AsF5 (arsenic(V) fluoride) (Pmmn); r2SCAN+D4; volumetric mass density 3.32 g cm⁻³; E_compound − E_competing phases -225 meV/atom